First-principles data

As_{Se} (site 2 of 3) in Zn4Cd2S3Se3 (space group Pmm2) (1 in 6) was studied in r2SCAN+D3(BJ), where its substitution energy equals 2.17 eV. Within PET-OMat-S+D3(BJ) (machine-learned potential), Si_{B} (site 2 of 2) in GaBP2 (space group P3m1) (1 in 8) is found to have a substitution energy of 0.15 eV. Within vdW-DF, Mg substituting for Ni in 2H-BaNiO3 (space group P63/mmc) (1 in 6) (remark: doubtful: it includes the strain energy of another functional's geometry) is found to have a substitution energy of -1.31 eV. Ru_{Ir} in IrTaGe (space group F-43m) (1 in 8) was studied in r2SCAN, where its substitution energy equals 1.46 eV. Within HSE06+D3(BJ), B_{N} in AgNCO (space group P21/m) (1 in 12) (remark: doubtful: it includes the strain energy of another functional's geometry) is found to have a substitution energy of 2.96 eV. Ni substituting for Hf in HfSi2 (space group C2/c) (1 in 10) was studied in PBEsol, where its substitution energy equals 2.47 eV. Ge_{Ga} (site 3 of 4) in Al5Ga5CdO16 (space group Cm) (1 in 5) was studied in BEEF-vdW (remark: doubtful: it includes the strain energy of another functional's geometry), where its substitution energy equals 2.22 eV. Within r2SCAN+rVV10, a vanadium-for-Cr substitution in C15 Cr2Ti (1 in 16) is found to have a substitution energy of -0.14 eV. Within r2SCAN+rVV10, Sn_{Cu} in Cu2SiS3 (space group Cmc21) (1 in 12) is found to have a substitution energy of 2.60 eV. Within BLYP, Rh_{Co} in CoZr4P (space group P4/mcc) (1 in 4) (remark: doubtful: it includes the strain energy of another functional's geometry) is found to have a substitution energy of -0.95 eV. Within HSE06, Ba_{Rb} in ZrCu2Rb2S4 (space group P-1) (1 in 6) (remark: doubtful: it includes the strain energy of another functional's geometry) is found to have a substitution energy of -1.00 eV. Hg_{Zn} (site 2 of 2) in Zn2Ba2PAsO (space group Cm) (1 in 8) was studied in r2SCAN, where its substitution energy equals 1.29 eV. Within rev-vdW-DF2, Se_{S} in BSF (space group P21/m) (1 in 16) (remark: doubtful: it includes the strain energy of another functional's geometry) is found to have a substitution energy of 0.78 eV. Within r2SCAN, Ni_{Cr} in FeCrY2 (space group R3m) (1 in 7) is found to have a substitution energy of -0.77 eV. Mo_{Pt} in fluorite-type In2Pt (1 in 8) was studied in LDA (remark: doubtful: it includes the strain energy of another functional's geometry), where its substitution energy equals 3.37 eV. Within AM05, Sc substituting for Zr (site 2 of 3) in Zr2S3 (space group R-3) (1 in 16) (remark: doubtful: it includes the strain energy of another functional's geometry) is found to have a substitution energy of -0.61 eV. Within PBEsol, Ir_{Co} in PtCoMn6 (space group P4/mmm) (1 in 4) (remark: doubtful) is found to have a substitution energy of -0.44 eV. Cr_{Ir} in rutile IrO2 (1 in 8) was studied in TPSS (remark: doubtful: it includes the strain energy of another functional's geometry), where its substitution energy equals -3.47 eV. As_{P} in SnHg2SiP4 (space group I-4) (1 in 16) was studied in LDA (remark: doubtful: it includes the strain energy of another functional's geometry), where its substitution energy equals 0.14 eV. Within PBEsol, Si substituting for Se in stannite Cu2ZnGeSe4 (space group I-42m) (1 in 16) is found to have a substitution energy of 1.97 eV. Co_{Pd} in PtPdCaGe2 (space group I-4m2) (1 in 5) was studied in PBEsol, where its substitution energy equals 0.68 eV. P_{C} (next to 6 Ti) in NbTi3C2N2 (space group R3m) (1 in 8) was studied in HSE06, where its substitution energy equals 1.59 eV. S_{O} (site 5 of 7) in Ti13Ba2O22 (space group Cmce) (1 in 44) was studied in PBEsol, where its substitution energy equals 4.28 eV. Within MACE-MPA-0 (machine-learned potential), Ag substituting for Ni (next to 4 Ni and 8 Pt) in NiPt (space group C2/m) (1 in 16) is found to have a substitution energy of 0.61 eV. Fe_{Rh} in Cu2RhSc (space group P4/mmm) (1 in 8) was studied in r2SCAN+rVV10 (remark: doubtful), where its substitution energy equals 2.58 eV. Sn_{Si} in Ni4HfSi2 (space group P42/mnm) (1 in 8) was studied in MACE-MPA-0 (machine-learned potential), where its substitution energy equals 1.96 eV. Within r2SCAN, Fe_{Ni} in Al4NiCoIr2 (space group P4/mmm) (1 in 4) is found to have a substitution energy of 0.78 eV. Zn_{Si} in BaSi2 (space group P6/mmm) (1 in 24) was studied in LDA (remark: doubtful: it includes the strain energy of another functional's geometry), where its substitution energy equals -0.48 eV. Within GAM, La_{Y} in PtRh2YB (space group P2/m) (1 in 6) (remark: doubtful: it includes the strain energy of another functional's geometry) is found to have a substitution energy of 0.42 eV. Within PBEsol, Sb substituting for Pb in YCuPbS3 (space group Pnma) (1 in 8) (remark: doubtful: the cells may differ in a second way, such as a distortion that only some of them made, so their differences needn't come from the stated change) is found to have a substitution energy of 1.82 eV. Pd_{V} in D022 Al3V (1 in 9) was studied in r2SCAN, where its substitution energy equals 0.25 eV. Within OFR2, Sb_{Si} in Ba3SiO5 (space group P-43m) (1 in 4) (remark: doubtful: it includes the strain energy of another functional's geometry) is found to have a substitution energy of 6.38 eV.